Simulation summary

rev-vdW-DF2 predicts that CH3N(CH2)CH3(ads) → CH3N(CH2)CH2(ads) + H(ads) on Al/Cu-terminated η2-CuAl(001) in the b < c < a axis setting has a d(C–H) at the transition state for the bond being cleaved of 1.54 Å, a modulus of the imaginary harmonic frequency of the transition structure on a rigid slab of 1287 cm^-1, a net atomic Bader charges summed over the adsorbate in the transition state of -1.34 e and an E_ZPE(TS) − E_ZPE(IS) of -0.20 eV. ωB97M-V//r2SCAN+rVV10 predicts that O2 adsorbed on a clean 4H-SiC (11-20) slab (coverage 0.93 per nm², intact) (remark: the same calculation in r2SCAN+rVV10 missed its lab check) has an adsorption energy E_ads (negative = exothermic) of -2.67 eV. RPBE gives B diffusion along the (11-22)[1-100] symmetric tilt grain boundary in hcp Ru (remark: the same calculation in r2SCAN missed its lab check) a boron interstitial migration energy in the [1-100] direction of 2.75 eV and a boron interstitial migration energy in the [11-2-3] direction of 2.11 eV. HSE06 ΔSCF on r2SCAN+rVV10 geometries gives an O atom (bonded to H and C, and to Hf of the surface; donating an H bond to F) of intact adsorbed EtOH on amorphous HfO2 with 6.7 F atoms/nm² (coverage 0.84 per nm²) (remark: its lab check passed, but had no case like this; one small patch, and a learned potential made the glass; the surface is metastable, as it has a lower form; a bond of the surface opens) an O 1s core-level binding energy (CLBE, from the surface's pre-adsorption vacuum level, aligned to one measured peak) of 539.28 eV and an O 1s core-level shift with respect to the substrate line of 3.65 eV. r2SCAN with semicore states predicts that a Ga atom (bonded to 4 O at 1.82 to 1.84 Å) in amorphous Ga-Zn oxide (Ga:Zn = 5:1) (defect-free, quenched sample 5) (remark: such values missed their lab check; a learned potential made the glass; the sign means little, as η is near 1) has a C_Q(⁷¹Ga) of 8.8 MHz. RPBE on rescaled r2SCAN geometries gives C migration by the interstitial mechanism in MoN (Pnma) (at rest C takes a site of N and pushes that atom out) (remark: not checked against measurements; a lower path may have been missed; reaching this path from the most stable site may cost more) a migration energy Em within the (100) plane excluding ZPE of 3.35 eV and an activation energy for migration in the (100) plane including r2SCAN zero-point energy of 3.33 eV. PBEsol on r2SCAN geometries predicts that one impact of a neutral 25 eV Ar atom on amorphous SiO2 with 4.1 Si-CH3 per nm² (incident along the normal, aimed at a point 0.1 Å from the highest Si atom, on a line that passes 1.28 Å from H 1.7 Å above the top and 1.40 Å from C 0.8 Å above the top, slab at 0 K) (remark: not checked against measurements; one trajectory, not a mean; a learned potential made the glass; too near zero to tell its sign) has a residual energy change ΔE (relaxed slab and departed species at rest minus unperturbed slab and free projectile) of 0.07 eV. PBEsol on r2SCAN geometries gives Na at an Ru site in a-Ru70Ta30 (mean over sites) (remark: not checked against measurements; a learned potential made the glass; only 1 site gave a value; sites were chosen for an easy hop of the host's atom) an E_bind to an adjacent Ru vacancy (> 0 for attraction) of 0.46 eV and an energy barrier for hopping into an adjacent Ru vacancy of 0.16 eV. r2SCAN+rVV10 gives the etch step Cl2(g) → Cl (on a further Ge) + Cl (on the site's neighbour Ge), with the surface's Ge-Ge and Ge-Ge parted, and Ge-H formed (the first reaction of Cl2 near the Ge-Ge back bond of (*Ge)3GeH) on hydrogen-terminated germanium (111) with one Ge-H bond per top-layer atom (1.25 nm² cell) a Δμz per cell (TS − initial surface, z pointing out of the surface) of -0.79 e Å and an outward dipole moment of the cell with the products adsorbed, relative to the unreacted surface of -0.35 e Å. r2SCAN+rVV10//rev-vdW-DF2 predicts that the formation of NO* and N* from N2O* on the Mo(110) slab with Cp preadsorbed at a surface density of 2.3 nm⁻² (1.75 nm² cell) (remark: the same calculation in rev-vdW-DF2 missed its lab check on clean surfaces' barriers) has a reverse barrier referenced to the products adsorbed separately of 2.66 eV and an apparent activation energy relative to the gas-phase reactant of -3.01 eV. r2SCAN meta-GGA gives B_As in zincblende AsGa (F-43m, no. 216) (charge -2, Td symmetry) an average B–Ga bond length (4 bonds of the defect B, 64-site supercell, single k-point) of 2.088 Å and a total spin magnetic moment of 0 Bohr magnetons. DFT (PBEsol) gives Fe_i in wurtzite GaN (P6_3mc, no. 186) (charge +2, 4 unpaired electrons) an on-site force constant of Fe along the softest direction of 10.6 eV/Å², an on-site force constant of Fe along the intermediate principal axis of 18.7 eV/Å² and a largest eigenvalue of the on-site force-constant matrix of Fe of 18.7 eV/Å². HSE06 hybrid DFT predicts that the (F_O + La_Al) complex in alpha-Al2O3 (charge 0, spin 1/2, about C1 symmetry, nucleus: La with 9 O at 2.15 to 3.05 Å and 1 F at 2.22 Å, part of the defect, 3.09 Å from the atom with the most spin) (remark: this charge is never the stable one) has an integrated spin magnetization in the atom's Voronoi volume of 0.192 electrons, a net s-electron spin within the atom's projector augmented-wave sphere of 0.008 electrons, a PAW-sphere p spin population of the atom of 0.017 electrons, a d-orbital spin population in the atom's PAW sphere of 0.090 electrons and a f-orbital spin population in the atom's PAW sphere of 0.037 electrons. r2SCAN meta-GGA predicts that Rh_Ti in tetragonal O3SrTi (net spin 3 μB at charge +2 and 2 μB at charge +1) (remark: depends on the cell's size; may include a distortion of the host itself; from an extrapolated curve; such values missed their lab check) has a structural relaxation energy of the q = +2 state from the atomic positions of the q = +1 state of 0.63 eV and a Huang–Rhys S of the final charge state +2 after a vertical transition at the geometry of charge state +1 of 13. HSE06 hybrid DFT predicts that the (Ga_Hf + Ta_Hf) complex in HfO4Zr (Pc, no. 7) (an ordered alloy, in its lowest form at each charge) (remark: the supercell may bias an open shell's anisotropy; not checked against measurements) has a dE_f/dε_∥ ((001) biaxial strain, tension positive, charge state -1, EF = E_VBM) of 32 meV/% and a strain sensitivity of the charged-state formation energy at the VBM, q = -1, uniaxial tensile stress along [100], signed per unit tensile strain of 9 meV/%. r2SCAN meta-GGA predicts that the (N_O + N_O) complex in sinoite (N2OSi2) (in its lowest form at each charge) (remark: not checked against measurements) has a transition level ε(+/0) measured from the VBM of 1.14 eV, a d(ET − EV)/dp, +1/0 level of 11 meV/GPa and a pressure coefficient of the energy separation from the (+1/0) level up to the CBM of 55 meV/GPa. Measurements on SeZn (F-43m) find a defect level above the valence band of 430 meV (for Ag, acceptor). HSE06 hybrid DFT gives Ag_Zn in cubic SeZn (net spin 1 μB at charge 0 and 0 μB at charge -1) a transition level ε(0/-) measured from the VBM of 0.39 eV and a transition level ε(0/-) measured down from the CBM of 2.03 eV. r2SCAN meta-GGA gives an O atom (neighbours Zn at 1.97 Å (which has 4 O), Zn at 2.00 Å (4 O), Zn at 2.03 Å (4 O), Zn at 2.15 Å (4 O); 2.53 Å from the defect) at an O vacancy (charge +2; the missing O was bonded to 4 Zn; nearest metals Zn at 2.2 Å, Zn at 2.4 Å, Zn at 2.5 Å, Zn at 2.8 Å and Zn at 3.5 Å) in a-InZnO (In:Zn = 1:3) (remark: not checked against measurements; a learned potential made the glass; without the cell's charged background, about 0.2 eV higher per unit of positive charge; with the core hole its sign may differ) an O 1s XPS binding energy shift (initial-state approximation) referenced to the mean of all O sites in the defect-free film of 0.71 eV and an initial-state O 1s core-level binding energy shift relative to the same atom in the defect-free structure of 0.96 eV. LDA on r2SCAN+rVV10 geometries predicts that tetragonal (P4mm) KNbO3(001) sandwiched between short-circuited Ir(001) electrodes (16 cation planes thick, ending in NbO2 below and KO above, fcc Ir strained to fit the film, abrupt single-domain model, polarized toward the top interface) (remark: not checked against measurements; sensitive to the k-mesh; a band edge is near the Fermi level in r2SCAN+rVV10, so carriers may spill into the film) has an out-of-plane internal field E_int in the film (positive if parallel to the polarization) of -0.8 MV/cm. optB88-vdW//rev-vdW-DF2 predicts that SiH2I2* → SiHI2* + H* over Si-terminated tetragonal MoSi2(112) in the presence of 4.0 N(CH3)2 per nm² (1.24 nm² cell) (remark: the same calculation in rev-vdW-DF2 missed its lab check on clean surfaces' barriers; the surface itself rearranges) has a reverse barrier referenced to the products adsorbed separately of 1.02 eV. rev-vdW-DF2 gives solid Y(phen)(acac)3 (molecular crystal, space group P21/c, 4 formula units per primitive cell, hypothetical packing copied from the Er analogue) (remark: this method missed its lab check on differences between like compounds; this functional's sublimation energies depend on the pseudopotentials) an energy of sublimation in the static-lattice approximation of 192.5 kJ/mol, a ΔH_subl at 298 K (est., static energy less 2RT) of 187.6 kJ/mol, an intermolecular cohesive energy (molecules fixed in their crystal conformation) of 205.9 kJ/mol and a negative of the monomer deformation energy in the crystal (−E_def) of -13.4 kJ/mol. RPBE//r2SCAN+rVV10 gives the etch step F2(g) → F (on a further Si and a further Ge) + F (on the site's own Ge), with the surface's Si-Ge parted (the first reaction of F2 near the Ge-Ge back bond of (*Ge)GeF3; once the site has reacted with 2 F2) on Si0.5Ge0.5(100)-(2×1) with one F per dimer atom (1.22 nm² cell) (remark: not checked against measurements; one random arrangement of the alloy) an E_ads of the reactant prior to reaction (more negative = stronger binding) of 0.16 eV and a product energy with respect to the separated reactants of -5.03 eV. RPBE on rescaled r2SCAN geometries predicts that I trapped at a vacancy of C in TaC (Fm-3m) (remark: not checked against measurements; the small cell strains the interstitial, raising its energy; the small cell strains the trapped impurity, raising its energy) has a common logarithm of the vacancy content per matrix atom that puts half of the I in I–vacancy complexes at 100 °C of -66.7, a common logarithm of the vacancy content per matrix atom that puts half of the I in I–vacancy complexes at 400 °C of -36.6 and a common logarithm of the vacancy content per matrix atom that puts half of the I in I–vacancy complexes at 800 °C of -22.7. HSE06 on r2SCAN geometries gives an O atom (neighbours Ga at 1.84 Å (which has 4 O), In at 2.23 Å (4 O), Zn at 2.35 Å (5 O), In at 2.40 Å (6 O); 5.22 Å from the defect) at an O vacancy holding one H (charge 0; as H on metal; the missing O was bonded to 3 In; nearest metals In at 2.0 Å, In at 2.2 Å, In at 2.3 Å, Zn at 3.1 Å and In at 3.1 Å) in glassy InGaZnO4 (remark: a learned potential made the glass; the structure isn't a minimum in HSE06; it may ionize in a larger cell; this form is never the stable one in HSE06) a s-channel spin population in the atom's projector augmented-wave sphere of 0.005 electrons and an atomic p spin population (PAW sphere) of 0.036 electrons.